First-principles data

MACE-MPA-0 (machine-learned potential) gives In5P4As in R3m a volume of 27.3 A^3/atom.